Calculated properties

With PBEsol with a finer k-mesh on r2SCAN+rVV10 geometries, we obtain for a shorted capacitor of polar (Pca21) Hf0.5Zr0.5O2 (001) between Ti-ended TiN(111) electrodes (8 cation planes thick, ordered alloy, rock-salt TiN strained to fit the film, abrupt single-domain model, polarization counted from cubic fluorite, with Ta in place of the metal of the electrode's first plane at its top interface, polarized toward the top interface) (remark: the same calculation in HSE06 missed its lab check) an electron Schottky barrier height with polarization pointing away from the interface of 0.78 eV, an electron barrier height for polarization directed toward the interface of 1.11 eV, a φ_Bp at the interface where P points from the electrode into the film of 3.27 eV and a p-type Schottky barrier with polarisation pointing towards the interface of 2.94 eV.

Calculations on SrF2 (Fm-3m) (fluorite-type structure, in tension along [110], other stresses relaxed) with DFT (r2SCAN) (remark: this method missed its lab check; in r2SCAN an instability sets in before the peak) yield an ideal tensile strength σ_ideal at the first Cauchy stress maximum of 11.6 GPa and a σ_ideal/E of 0.130.

With r2SCAN (VASP), we obtain for calcium on a boron site at a coherent twin boundary (CTB) on (111) in cubic AsB (F-43m) (a rotation twin, charge -1) a Q_Bader(Ca), site nearest the fault plane of 1.2 e, a minimum Ca–As separation for the site nearest the fault plane of 2.464 angstrom, an off-site shift Δr(Ca) at the site closest to the fault of 1.31 angstrom, a Q_Bader(Ca), far from the fault of 1.2 e, a shortest nearest-neighbour distance d(Ca–As) at a site remote from the fault of 2.483 angstrom and a distance of the Ca atom from its ideal site in the bulk-like region far from the fault of 1.07 angstrom.

Calculations on the aqueous oxidation of the Si-C bond in SiF3-CH2SiH3, a cluster model of SiC or SiCO, by H2O2 with F⁻ (3 further explicit waters, etchant at 1 mol/L, its parts already together, multistep oxidation) with ωB97M-V/SMD//B3LYP-D4 (remark: this method missed its lab check; no saddle was found, so a constrained structure stands in for it; in ωB97M-V/SMD it lies below a neighboring minimum, so is no barrier from that side) yield a free energy of the Si–F bond-forming transition state TS1 relative to the isolated reactants at 25 °C of 21.4 kJ/mol.

With hybrid DFT (HSE06), we obtain for an O vacancy with added H near the interface of amorphous ZrO2 on amorphous Al2O3 (5.2 Å into the amorphous Al2O3 from interface 1) (remark: one site in one model; the passivant doesn't stay bonded at the defect) a M_tot (spin) for charge state +2 of 1 μB, a closest-neighbor bond length of the H atom, to O, charge state +2 of 0.984 angstrom, an IAO-based partial atomic charge on H at total charge +2 of 0.38 e and a maximum on-site spin moment from Hirshfeld partitioning, on Al, charge state +2 of 0.34 μB.

With harmonic transition-state theory on RPBE//rev-vdW-DF2, we obtain for the reaction CHCHCHCHCCH2C* + O* → CHCCHCHCCH2C* + OH* on Ir(100) a log10(k_f/s⁻¹) at 200 °C, per site at unit coverages of -0.9, a log10(k_f/s⁻¹) at 300 °C, per site at unit coverages of 1.6, a log10(k_f/s⁻¹) at 400 °C, per site at unit coverages of 3.3 and a log10 of the site-normalized backward rate constant in s⁻¹ at unit coverages, 300 °C of -4.3.

Calculations on an N atom (bonded to 2 Si at 1.62 to 1.68 Å with an angle of 132°; 4.0 Å from the defect's centre; 0.4 Å into the amorphous Si3N4 from the interface) at a Si vacancy (charge 0; 2.5 Å into the Si from the interface) in a stack of Si3N4-on-silicon system with (001) substrate orientation with HSE06 ΔSCF (remark: atoms' shifts narrowly missed their lab check; one small model of the interface; atoms move off their sites) yield a N 1s CLS vs. the same atom with the defect absent of 0.66 eV.

Calculations on the aqueous conversion of [Y(NH2O)(H2O)6]²⁺ (dodecahedral, singlet, ligand bound by 1 O on N and 1 amine N) to [Y(NH2OH)(OH)(H2O)6]²⁺ (square antiprismatic, singlet, ligand bound by 1 O on N, protonated at amine N) (balanced by liquid water; ligand, in any protonation state: hydroxylamine) with ωB97M-V/SMD//B3LYP-D4 with 12 explicit outer waters and a learned potential's vibrations (remark: not checked against measurements; unsure by about 10 kJ/mol) yield a standard-state Gibbs free energy change (25 °C) of 11.0 kJ/mol.

Calculations on polar o-HfO2 with 6.25% of the cations replaced by Er and 1.56% of the O sites left vacant as compensation (clamped to the polar phase's (111) plane at -2% biaxial strain, in its own lowest orientation, one quasi-random Hf30Er2O63 cell) with r2SCAN+rVV10 yield an effective coordination number of Er of 6.3, an average length of bonds to Er of 2.228 angstrom, an effective coordination number of Hf of 6.7, an average length of bonds to Hf of 2.115 angstrom, an effective coordination number of O of 3.4 and an average length of bonds to O of 2.119 angstrom.

With CCSD(T)//ωB97X-D3(BJ), we obtain for the gas-phase insertion pathway from SiHCl3 + SiHCl to SiHCl2SiHCl2 (remark: the same calculation in ωB97M-V missed its lab check on activation energies) a 298 K activation enthalpy for the singlet channel measured from the separated-reactant asymptote of 15.9 kJ/mol.

Calculations on a free-standing 1.84 nm thick (11-20) film of Co (P63/mmc) (15 atomic layers, 300 K, current along [0001], by projection on atomic spheres) with DFT (PBEsol) (remark: a lower magnetic state may have been missed) yield a fraction of the ballistic conductance carried by layer 1 from the top of 5.8 %, a fraction of the ballistic conductance carried by layer 2 from the top of 5.9 %, a fraction of the ballistic conductance carried by layer 3 from the top of 6.8 %, a fraction of the ballistic conductance carried by layer 4 from the top of 6.7 %, a fraction of the ballistic conductance carried by layer 5 from the top of 6.8 % and a fraction of the ballistic conductance carried by layer 6 from the top of 7.3 %.

With LAK ΔSCF on r2SCAN geometries, we obtain for an O atom (neighbours Ga at 1.86 Å (which has 4 O), In at 2.05 Å (4 O), In at 2.37 Å (6 O); 2.42 Å from the defect) at an O vacancy (charge 0; the missing O was bonded to 2 In and 1 Ga; nearest metals In at 1.6 Å, Ga at 1.6 Å, In at 2.3 Å, In at 3.2 Å and Ga at 3.5 Å) in a-In-Ga-O (cation ratio In:Ga = 3:1) (remark: not checked against measurements; a learned potential made the glass) a core-electron binding energy shift ΔCEBE of O 1s from the O mean in the defect-free film of 0.23 eV.

With DD-PBE0 on HSE06 geometries, we obtain for vanadium replacing Si in zinc-blende Si0.5Ge0.5 (F-43m) (an ordered alloy, charge -1, spin 1, about Td symmetry, nucleus: Si with 4 Ge at 2.39 to 2.41 Å, 3.94 Å from the atom with the most spin, mean of 12 alike) (remark: the isotropic part lacks core polarization) a ²⁹Si Fermi contact term of -11.5 MHz and a b(²⁹Si) (A∥ = a + 2b) of -0.26 MHz.

With rev-vdW-DF2, we obtain for Ni(CH2CHCH2)Cp adsorbed on Al/Ni-terminated NiAl(110) precovered with 12.8 Al per nm² (0.94 nm² cell) (remark: this method missed its lab check on clean surfaces; it binds differently on the clean surface) an adsorption energy penalty vs. the clean surface (positive = weaker binding) of -1.35 eV.

With transition-state theory on r2SCAN+rVV10, we obtain for the etch step (*O)3SiF + H2O(g) → (*O)2SiF(OH) + *OH (H2O breaking the Si-O back bond; biaxially strained by -4%) on α-cristobalite SiO2(101) with 4.9 single silanols per nm² (1.50 nm² cell) (remark: this method missed its lab check on barriers) a log₁₀[r(1 Torr, 250 °C)/s⁻¹] for reaction from the gas phase (r per free site) of -8.4, a log₁₀[r(1 Torr, 600 °C)/s⁻¹] for reaction from the gas phase (r per free site) of -4.2, a log10(k/s⁻¹) for barrier crossing from the adsorbed state at 25 °C of -16.8, a log10(k/s⁻¹) for barrier crossing from the adsorbed state at 250 °C of -4.5 and a log10(k/s⁻¹) for barrier crossing from the adsorbed state at 600 °C of 2.0.

Calculations on the aqueous cleavage of the Si-Ge bond of SiH-Ge at a corner of a ten-atom cage cut from silicon and capped with H, as on a (111) face, with Si elsewhere (a cluster model of SiGe) by HF (3 further explicit waters, etchant at 1 mol/L, associative path) with r2SCAN-D4/SMD//B3LYP-D4 (remark: this method missed its lab check; no saddle was found, so a constrained structure stands in for it) yield a relative free energy of TS2 at 25 °C (Si-Ge cleavage, separated reactants taken as zero) of 113.4 kJ/mol.

Calculations on Ge on Si's site at the C core of the Lomer edge dislocation in SiC (F-43m) (Burgers vector 1/2⟨110⟩, line along ⟨110⟩, glide plane (001), core structure: 5/7 ring, one defect per 12.3 Å of line) with DFT (r2SCAN) (remark: the crystal between the cell's cores is strongly sheared) yield a nearest-neighbor distance of Ge in bulk, q = 0 of 1.96 angstrom, a Löwdin atomic charge on Ge in the bulk (q = 0) of 0.88 e and a defect-induced volume change upon relaxation in the bulk, charge 0 of 3.0 Å3.

Calculations on the reaction MoO2Cl* → MoO2* + Cl* on Si-terminated Mo3Si(110) precovered with 8.9 O per nm² (1.35 nm² cell) with rev-vdW-DF2 (remark: this method missed its lab check on clean surfaces' barriers; the surface itself rearranges; the layer rearranges into a higher form than its reference, and a lower one may exist; the layer has a lower arrangement that the search missed) yield an activation energy from the adsorbed reactant of 0.96 eV.

Calculations on Cu diffusion along the Al Σ5(001) twist GB (fcc) with RPBE (remark: the same calculation in r2SCAN missed its lab check; may depend on the cell's width) yield an activation energy for diffusion along [310] (including any defect formation energy) of 0.82 eV, an activation energy for diffusion along [-130] (including any defect formation energy) of 0.82 eV, a minimum activation energy over directions, referenced to bulk diffusion of -0.32 eV and an activation energy in the easiest direction minus the bulk value, plus the segregation energy of -0.54 eV.

Calculations on one Ga atom on suspended monolayer 1H-MoS2 where the two S atoms of one column are both exchanged for O (at the transition state for passing through) with r2SCAN+rVV10 yield an E_def of the sheet of 6.97 eV.

Calculations on an In atom (bonded to 5 O and 1 H; to 5 O without the defect; 1.93 Å from the defect) at an O vacancy with one H 3.7 Å away (charge +1; as H on metal; the missing O was bonded to 3 In and 1 Zn; the metals nearest to the vacant site are Zn at 1.6 Å, In at 2.1 Å, In at 2.6 Å, Zn at 3.0 Å and In at 3.0 Å) in amorphous In-Ga-Zn-O (In:Ga:Zn = 5:1:3) with HSE06 on r2SCAN geometries (remark: such values missed their lab check, which had only other elements; a learned potential made the glass) yield a ¹¹⁵In C_Q of 129 MHz.

Calculations on Si–Si bond rupture in aqueous medium with NH2O⁻ as the etching species (silicon represented by the cluster SiH2(OH)–SiH3) (3 further explicit waters, etchant at 1 mol/L, associative path) with DLPNO-CCSD(T)/CBS//B3LYP-D4 plus ωB97M-V/SMD solvation (remark: this method missed its lab check) yield an overall free-energy barrier ΔG‡ (25 °C, largest climb from the reactants or any earlier minimum) of 32.7 kJ/mol and a log10 of the Eyring rate constant per bond (s⁻¹) at 25 °C and 1 M etchant of 7.1.

With hybrid DFT (HSE06), we obtain for Rh_Hf in ordered Hf0.5Zr0.5O2 (Pc) (polar orthorhombic phase, Hf and Zr in alternate (001) planes, charge +1, spin 1, about C1 symmetry, nucleus: Zr with 7 O at 2.06 to 2.28 Å, 3.64 Å from the atom with the most spin) (remark: hardly checked against measurements for such a metal; the isotropic part is numerically unsure by about 3 MHz; the isotropic part lacks core polarization) a ⁹¹Zr Fermi contact term A_iso of -4.87 MHz.

With PBEsol ΔSCF on r2SCAN+rVV10 geometries, we obtain for an I atom (in H2ISi; bonded to Si) of reacted SiH2I2 (split into FH2ISi (with F from the slab, with no bond to the surface) and I (on Ti)) on fluorine-terminated anatase TiO2(101) (5.2 terminal F/nm², 5.2 bridging F/nm²) (coverage 0.86 per nm²) (remark: not checked against measurements; other products may be lower) an E_B(I 3d5/2) − E_B(I 3d5/2, I bonded to Si in SiH2I2 gas) of -0.55 eV.